According to MACE-MPA-0 (machine-learned potential), the neutral V_B defect in AlB2-type tantalum diboride [P6/mmm] (Ta-rich environment, 24 atoms per supercell) has a defect formation enthalpy ΔHf of -0.67 eV.
According to DFT-r2SCAN, the neutral Al_Sb defect (next to 4 Al) in ordered Ga0.4Al0.6Sb [Imm2] (30-atom simulation cell, with respect to the elemental phases) (remark: doubtful) has a defect formation enthalpy ΔHf of 2.66 eV.
According to DFT-PBE, the neutral V_Si defect (next to 2 Mo, 5 Si and 3 W) in ordered W0.75Mo0.25Si2 [Pmmm] (24-atom simulation cell, with respect to the elemental phases) has a defect formation enthalpy ΔHf of 2.68 eV.
At the MACE-MPA-0+D3(BJ) (machine-learned potential) level, the neutral V_Sn defect in tin dioxide (SnO2) [I4/m] (O-rich environment, 36 atoms per supercell) shows a defect formation enthalpy ΔHf of 5.30 eV.
According to rev-vdW-DF2, the neutral Te_Se defect (6-fold site) in GeBi2Se2Te2 [R3m] (28-atom simulation cell, with respect to the elemental phases) has a defect formation enthalpy ΔHf of 0.51 eV.
At the PBE+D3(BJ) level, the neutral V_P defect (site 1 of 3) in a sheet of silicon phosphide (SiP) (Si-rich environment, 36 atoms per supercell) (remark: doubtful: it includes the strain energy of another functional's geometry) shows a defect formation enthalpy ΔHf of 2.81 eV.
According to DFT-PBE, the neutral V_N defect (next to 3 Al and 1 In) in In2AlN3 [P3m1] (24-atom simulation cell, with respect to the elemental phases) (remark: doubtful: it includes the strain energy of another functional's geometry) has a defect formation enthalpy ΔHf of 3.16 eV.
According to PET-MAD-S 1.6 (machine-learned potential), the neutral Pt_Al defect (13-fold site) in Pt3Zn3Al2 [Pm] (32-atom simulation cell, with respect to the elemental phases) has a defect formation enthalpy ΔHf of 0.55 eV.
At the PET-OMat-S (machine-learned potential) level, the neutral Co_Si defect (next to 4 Ni) in CoNi3Si8 [Pmmm] (24-atom simulation cell, with respect to the elemental phases) shows a defect formation enthalpy ΔHf of 0.34 eV.
At the DFT-r2SCAN level, a neutral Se vacancy (site 5 of 6) in Hf3ZrSe6Te2 [Pm] (24-atom cell, from the pure elements) (remark: doubtful: it includes the strain energy of another functional's geometry) shows a defect formation enthalpy ΔHf of 3.94 eV.
According to PET-MAD-S 1.6+D3(BJ) (machine-learned potential), the neutral V_S defect (next to 1 Mo and 2 W) in ordered W0.25Mo0.75S1.5Se0.5 [Pmm2] (24-atom simulation cell, with respect to the elemental phases) has a defect formation enthalpy ΔHf of 3.65 eV.
At the MACE-MPA-0 (machine-learned potential) level, a neutral Co vacancy in CoNiSi4 [P4/mmm] (24-atom cell, from the pure elements) shows a defect formation enthalpy ΔHf of 3.08 eV.
At the DFT-r2SCAN level, the neutral Ta_Co defect (site 1 of 2) in TaMoCo3Ni3 [Amm2] (32-atom simulation cell, with respect to the elemental phases) (remark: doubtful: it includes the strain energy of another functional's geometry) shows a defect formation enthalpy ΔHf of 1.33 eV.
At the MS2 level, the neutral Hf_Si defect in HfSiC2 [R3m] (28-atom supercell, +2.25% in-plane biaxial strain, (0001)-oriented in the ordered crystal's frame, pure-element reservoirs) (remark: doubtful: it includes the strain energy of another functional's geometry) shows a defect formation enthalpy ΔHf of -1.23 eV.
According to DFT-r2SCAN, the neutral V_Mo defect in NbMoCr2Al2C2 [P3m1] (32-atom simulation cell, with respect to the elemental phases) (remark: doubtful: it includes the strain energy of another functional's geometry) has a defect formation enthalpy ΔHf of 1.85 eV.
According to PET-OMat-S (machine-learned potential), the neutral V_F defect in calcium fluoride (CaF2) [I4/mmm] (Ca-rich chemical potentials, 24 atoms per supercell, biaxial ε∥ = +1% in (001)) has a defect formation enthalpy ΔHf of 0.86 eV.
At the MACE-MPA-0 (machine-learned potential) level, the neutral V_Mn defect in CaMnCoP2 [I-4m2] (25-atom simulation cell, with respect to the elemental phases) shows a defect formation enthalpy ΔHf of 1.22 eV.
According to DFT-PBEsol, the neutral Sr_i defect in SrZn13 [Fm-3c] (Zn-rich environment, 28 atoms per supercell) has a defect formation enthalpy ΔHf of 7.25 eV.
According to DFT (LDA), a neutral Ca-on-W antisite (site 2 of 2) in BaCaW2O8 [I-4] (24-atom cell, from the pure elements) (remark: doubtful: it includes the strain energy of another functional's geometry) has a defect formation enthalpy ΔHf of 6.57 eV.
According to MACE-MPA-0+D3(BJ) (machine-learned potential), the neutral V_Sb defect (site 3 of 3) in BiSb3SeTe5 [Cm] (30-atom simulation cell, with respect to the elemental phases) has a defect formation enthalpy ΔHf of 1.24 eV.
According to SevenNet-l3i5+D3(BJ) (machine-learned potential), a neutral Cu interstitial in TeSe [P3221] (24-atom cell, Se-rich) has a defect formation enthalpy ΔHf of 0.14 eV.
According to DFT-r2SCAN, a neutral Ti vacancy (3-fold site) in Ti8C5 [R-3m] (26-atom cell, Ti-rich) has a defect formation enthalpy ΔHf of 4.59 eV.
According to DFT (LDA), the neutral Ga_In defect in ordered In0.5Ga0.5S [P-3m1] ((0001) biaxial strain ε = +0.75%, 32-atom cell, relative to the pure elements) (remark: doubtful: it includes the strain energy of another functional's geometry) has a defect formation enthalpy ΔHf of -0.25 eV.
According to PBE+D3(BJ), the neutral Cu_i defect in ordered GaSe0.75S0.25 [P3m1] (32-atom simulation cell, with respect to the elemental phases) has a defect formation enthalpy ΔHf of 1.99 eV.